Computed values

crystal, system, theory, remark, result
a-In–Ga–Zn–O with cation ratio In:Ga:Zn = 4:2:3, "O atom (bonded to 1 In, 1 Ga and 1 Zn; 2.50 Å from the defect) at an O vacancy holding one H (charge -1; as H on metal; the missing O was bonded to 2 In and 2 Ga; nearest metals In at 1.5 Å, Zn at 1.7 Å, In at 2.3 Å, Ga at 2.8 Å and Ga at 3.7 Å)", r²SCAN, "not checked against measurements; a learned potential made the glass; metals trap two of the electrons, and in HSE06 such forms are almost never as stable as charge +1; without the cell's charged background, about 0.2 eV higher per unit of positive charge; with the core hole its sign may differ", initial-state O 1s binding-energy shift (relative to its element's mean in the defect-free film) -0.05 eV; initial-state O 1s binding-energy shift (relative to the same atom without the defect) 0.37 eV
a-InGaZnO4 obtained at a quenching rate of 3 K ps⁻¹, "O atom (bonded to 2 In, 1 Ga and 1 Zn; 3.17 Å from the defect) at interstitial H (charge +1; as a hydroxyl; nearest metals Zn at 2.4 Å, In at 2.7 Å, Zn at 2.9 Å, Ga at 3.0 Å and Zn at 3.0 Å)", r²SCAN, "not checked against measurements; a learned potential made the glass; includes a lasting rearrangement of the glass; without the cell's charged background, about 0.2 eV higher per unit of positive charge; with the core hole its sign may differ", initial-state O 1s binding-energy shift (relative to its element's mean in the defect-free film) -0.14 eV; initial-state O 1s binding-energy shift (relative to the same atom without the defect) 0.03 eV
a-InZnO (In:Zn = 1:1), "O atom (bonded to 2 In and 1 Zn; 3.77 Å from the defect) at an O vacancy (charge 0; the missing O was bonded to 4 In; nearest metals In at 1.9 Å, In at 2.1 Å, In at 2.2 Å, In at 2.4 Å and Zn at 3.5 Å)", r²SCAN, not checked against measurements; a learned potential made the glass; it may ionize in a larger cell; with the core hole its sign may differ, initial-state O 1s binding-energy shift (relative to its element's mean in the defect-free film) -0.01 eV; initial-state O 1s binding-energy shift (relative to the same atom without the defect) -0.06 eV
a-InZnO (In:Zn = 1:3), "O atom (bonded to 1 In and 3 Zn; 3.33 Å from the defect) at an O vacancy (charge 0; the missing O was bonded to 1 In and 3 Zn; nearest metals Zn at 1.7 Å, Zn at 1.8 Å, In at 2.0 Å, Zn at 2.4 Å and In at 3.3 Å)", r²SCAN, not checked against measurements; a learned potential made the glass; with the core hole its sign may differ, initial-state O 1s binding-energy shift (relative to its element's mean in the defect-free film) -0.18 eV; initial-state O 1s binding-energy shift (relative to the same atom without the defect) -0.04 eV
a-In–Ga–Zn–O with cation ratio In:Ga:Zn = 1:3:2, "O atom (bonded to 1 Ga and 3 Zn; to 1 Ga and 2 Zn without the defect; 2.36 Å from the defect) at interstitial H (charge +1; as a hydroxyl; nearest metals Zn at 2.4 Å, In at 2.4 Å, Zn at 2.5 Å, Zn at 2.7 Å and Zn at 2.7 Å)", r²SCAN, "not checked against measurements; a learned potential made the glass; without the cell's charged background, about 0.2 eV higher per unit of positive charge; with the core hole its sign may differ", initial-state O 1s binding-energy shift (relative to its element's mean in the defect-free film) 0.16 eV; initial-state O 1s binding-energy shift (relative to the same atom without the defect) 0.44 eV
a-In–Ga–Zn–O with cation ratio In:Ga:Zn = 1:1:2, "O atom (bonded to 1 Ga and 3 Zn; 3.00 Å from the defect) at an O vacancy holding one H (charge -1; as H on metal; the missing O was bonded to 1 In, 1 Ga and 2 Zn; nearest metals In at 1.7 Å, In at 2.1 Å, Zn at 2.2 Å, Ga at 2.7 Å and Zn at 3.2 Å)", r²SCAN, "not checked against measurements; a learned potential made the glass; metals trap two of the electrons, and in HSE06 such forms are almost never as stable as charge +1; includes a lasting rearrangement of the glass; without the cell's charged background, about 0.2 eV higher per unit of positive charge; with the core hole its sign may differ", initial-state O 1s binding-energy shift (relative to its element's mean in the defect-free film) 0.06 eV; initial-state O 1s binding-energy shift (relative to the same atom without the defect) 0.15 eV
amorphous In-Ga-Zn oxide (In:Ga:Zn = 3:1:1), "O atom (bonded to 4 In; 3.93 Å from the defect) at interstitial H (charge -1; as H on metal; nearest metals In at 1.8 Å, In at 2.2 Å, Ga at 2.9 Å, In at 3.0 Å and Zn at 3.7 Å)", r²SCAN, "not checked against measurements; a learned potential made the glass; usually not the lowest form at this charge; includes a lasting rearrangement of the glass; without the cell's charged background, about 0.2 eV higher per unit of positive charge; with the core hole its sign may differ", initial-state O 1s binding-energy shift (relative to its element's mean in the defect-free film) 0.07 eV; initial-state O 1s binding-energy shift (relative to the same atom without the defect) 0.10 eV
a-In–Ga–Zn–O with cation ratio In:Ga:Zn = 10:1:1, "O atom (neighbours Ga at 2.05 Å (which has 6 O), In at 2.13 Å (6 O), In at 2.15 Å (5 O), In at 2.19 Å (6 O)), pristine, quenched model 3", r²SCAN, not checked against measurements; a learned potential made the glass, initial-state O 1s binding-energy shift (relative to its element's mean in the defect-free film) 0.40 eV